a-In–Ga–Zn–O with cation ratio In:Ga:Zn = 2:3:1, Ga atom (neighbours O at 1.82, 1.83, 1.83 and 1.89 Å; nearest metal Ga at 3.31 Å; 2.41 Å from the defect) at interstitial H (charge +1; as a hydroxyl; nearest metals Ga at 2.4 Å, Ga at 2.5 Å, Ga at 3.2 Å, Ga at 3.2 Å and In at 3.5 Å)
functional: r²SCAN
remark: not checked against measurements; a learned potential made the glass; includes a lasting rearrangement of the glass; without the cell's charged background, about 0.2 eV higher per unit of positive charge; with the core hole its sign may differ
initial-state Ga 1s binding-energy shift (relative to its element's mean in the defect-free film): 0.02 eV
initial-state Ga 1s binding-energy shift (relative to the same atom without the defect): 0.23 eV

adsorbate-free Pt (111) facet, surface Pt atom (bonded to 9 Pt, and to C of the adsorbate; 0.2 Å above the adsorbate-free surface's top heavy atom; one of 2 alike) beside reacted InMe3 (split into CH3In (on Pt) and 2 × CH3 (on Pt)), adsorption density 0.94 nm⁻²
functional: r2SCAN+rVV10
remark: other products may be lower
shortest bond length Pt-Pt: 2.76 Å
longest bond length Pt-Pt: 2.93 Å
bond length Pt-C (to the adsorbate): 2.06 Å